Calculations on the reaction Ru(EtCp)(NC4H4) → C11H12NRu* + H* (by C-H scission; Ru(EtCp)(NC4H4) = (ethylcyclopentadienyl)(pyrrolyl)ruthenium) at a full inhibitor layer of butanethiol (bound by BuSH → C4H9S* + ½ H2; 6.1 per nm²) on clean (111) facet of Cu (1.48 nm² cell) with r²SCAN+rVV10 (remark: not checked against measurements; a surface atom is drawn up, over an unknown barrier; from a constrained structure, not a true saddle) yield a TS energy relative to separated reactants of 4.45 eV, an activation energy from the adsorbed state of 4.84 eV and a TS energy on the inhibited surface relative to that on the uninhibited surface, each at its best site of 4.47 eV.

Calculations on the reaction O-H* + LaCp3 → O-La(C5H5)2* + CpH (LaCp3 = tris(cyclopentadienyl)lanthanum) at a full inhibitor layer of (dimethylamino)trimethylsilane (bound by SiMe3(NMe2) + H* → SiC3H9* + C2H7N; 2.8 per nm²), less one molecule per cell, on amorphous SiO2 with 4.1 OH/nm² (1.45 nm² cell, gas at 10 Pa) with transition-state theory on r²SCAN+rVV10 (remark: not checked against measurements; one patch of a glass that a learned potential made; the slab has a lower form; with estimated vibrations) yield a lg(r_net / s⁻¹) per site, competing pathways excluded, T = 150 °C of 1.4, a lg(r_net / s⁻¹) per site, competing pathways excluded, T = 250 °C of 0.7 and a lg(r_net / s⁻¹) per site, competing pathways excluded, T = 350 °C of 0.3.

Calculations on the reaction O-H* + Mo(NtBu)2(NMe2)2 → O-Mo(NtBu)2(NMe2)* + HNMe2 (Mo(NtBu)2(NMe2)2 = bis(tert-butylimido)bis(dimethylamido)molybdenum) at a full inhibitor layer of ethanol (bound by EtOH + OH* → C2H5O* + H2O; 5.4 per nm²), less one molecule per cell, on amorphous Al2O3 with 7.2 OH/nm² (1.11 nm² cell, gas at 10 Pa) with transition-state theory on ωB97M-V//r²SCAN+rVV10 (remark: not checked against measurements; crowded by its periodic images; from a constrained structure, not a true saddle; one patch of a glass that a learned potential made; the slab has a lower form; the top may be a constrained point on the way into the layer; with estimated vibrations) yield a decadic logarithm of the rate coefficient in s⁻¹ for reaction out of the adsorbed state at 250 °C of -12.1.

Calculations on the reaction RuCpEt(CO)2 → Ru(C5H5)(CO)2* + Et* (RuCpEt(CO)2 = dicarbonyl(cyclopentadienyl)(ethyl)ruthenium) at a full inhibitor layer of acetylacetone (enol) (bound by Hacac → C5H7O2* + ½ H2; 3.4 per nm²) on bare TiN(100) (1.78 nm² cell, gas at 10 Pa) with transition-state theory on rev-vdW-DF2//r²SCAN+rVV10 (remark: not checked against measurements; from a constrained structure, not a true saddle; its electronic state is in doubt; with estimated vibrations) yield a decadic logarithm of the rate coefficient in s⁻¹ for reaction out of the adsorbed state at 250 °C of -35.4.

Calculations on H2 adsorbed on amorphous MoO3 with a surface OH density of 4.1 per nm², a proxy for native molybdenum oxide, with the product of O-H* + MoO2Br2 → O-MoO2Br* + HBr in place (1.46 nm² cell) with optB88-vdW//r²SCAN+rVV10 (remark: not checked against measurements; one patch of a glass that a learned potential made; the precursor's own reaction is doubtful) yield an adsorption energy for molecular (undissociated) adsorption, negative if favorable of -0.10 eV.

With transition-state theory on rev-vdW-DF2//r²SCAN+rVV10, we obtain for HfCl4 adsorbed on a full inhibitor layer of (dimethylamino)dimethyl(octyl)silane (bound by SiMe2(nOct)(NMe2) → SiC12H28N* + ½ H2; 1.9 per nm²) on bare Ru(0001) (1.57 nm² cell, gas at 10 Pa) (remark: not checked against measurements; it binds more strongly between the inhibitors; the inhibitors move aside, over an unknown barrier; with estimated vibrations) a lg θ_eq for molecular adsorption at 250 °C, with no reactions considered of -8.7.

With transition-state theory on r²SCAN+rVV10, we obtain for the reaction [C5H7O2]* + Ru(C6H6)(chd) → [C5H7O2]Ru(C6H6)* + chd (Ru(C6H6)(chd) = (benzene)(1,3-cyclohexadiene)ruthenium) at a full inhibitor layer of acetylacetone (enol) (bound by Hacac + NH2* → C5H7O2* + NH3; 3.4 per nm²) on a-Si3N4 with an areal density of 4.3 per nm² for NH2 and 4.3 per nm² for NH (1.16 nm² cell, gas at 10 Pa) (remark: not checked against measurements; from a constrained structure, not a true saddle; its edge-sharing tetrahedra may be unusually reactive; one patch of a glass that a learned potential made; the products lie above the transition state; the slab has a lower form; with estimated vibrations) a log10 of the fraction of impinging molecules that react at 250 °C of -27.2.

Calculations on the reaction [C6H6N]* + MoCl5 → Cl* + [C6H6N]MoCl4 at a full inhibitor layer of aniline (bound by aniline + OH* → C6H6N* + H2O; 4.6 per nm²) on hydroxylated monoclinic HfO2(-111) slab with a terminal OH density of 2.3 nm⁻² and a bridging OH density of 2.3 nm⁻² (1.31 nm² cell) with rev-vdW-DF2//r²SCAN+rVV10 (remark: not checked against measurements; a higher saddle may lie on the way; an unconfirmed saddle) yield a TS energy relative to separated reactants of 2.82 eV and an activation energy from the adsorbed state of 3.36 eV.

With RPBE//r²SCAN+rVV10, we obtain for the reaction HfCp(NMe2)3 → Hf(NMe2)3* + C5H5* (HfCp(NMe2)3 = (cyclopentadienyl)tris(dimethylamido)hafnium) on Mo(110) with a (2×1) overlayer of 0.5 ML O in threefold hollow sites (1.12 nm² cell) (remark: not checked against measurements) a ΔE, separated reactants → adsorbed products, annealed surface of 1.35 eV.

Calculations on the reaction Ru(C5H5)(CO)2* + H2 → RuH(CO)2* + CpH on product state of O-H* + RuCpEt(CO)2 → O-Ru(C5H5)(CO)2* + C2H6 on amorphous Ta2O5 with 4.7 OH per nm² (1.27 nm² cell) with optB88-vdW//r²SCAN+rVV10 (remark: not checked against measurements; one patch of a glass that a learned potential made; other bonds change too; the gaseous product is hardly bound there; the slab has a lower form) yield a reaction energy from the separated reactants to the adsorbed products of 1.19 eV.

With optB88-vdW//r²SCAN+rVV10, we obtain for the reaction MoCl5 → MoCl4* + Cl* at a full inhibitor layer of pyridine (bound by pyridine → C5H4N* + ½ H2; 5.2 per nm²) on distorted bare cubic TaN(100) surface (1.54 nm² cell) (remark: not checked against measurements; a product has no bond to the surface, and might desorb; its electronic state is in doubt; the ideal slab's distortion is peculiar to this cell; the reference layer relaxed to a lower form) a reaction energy from the separated reactants to the adsorbed products of -1.21 eV.

Calculations on the reaction Cl* + SiH3Cl → H* + SiH2Cl2 on (2×1)-reconstructed Si0.5Ge0.5(100) with each dimer atom capped by one Cl (1.22 nm² cell, gas at 10 Pa) with transition-state theory on r²SCAN+rVV10 (remark: this method missed its lab check on sticking probabilities; one random arrangement of the alloy) yield a lg(r_net / s⁻¹) per site, competing pathways excluded, T = 150 °C of -14.6, a lg(r_net / s⁻¹) per site, competing pathways excluded, T = 250 °C of -11.7, a lg(r_net / s⁻¹) per site, competing pathways excluded, T = 350 °C of -9.7 and a lg(r_net / s⁻¹) per site, competing pathways excluded, T = 450 °C of -8.3.